Simulation summary

At the r2SCAN meta-GGA level, Ca2ZrIr4Ge3 (P-4m2) shows an interband imaginary permittivity ε″ at 0.5 eV of 38, an interband imaginary permittivity ε″ at 0.75 eV of 26, an interband imaginary permittivity ε″ at 1 eV of 18, an interband imaginary permittivity ε″ at 1.25 eV of 19, an interband imaginary permittivity ε″ at 1.5 eV of 21 and an interband imaginary permittivity ε″ at 2 eV of 16.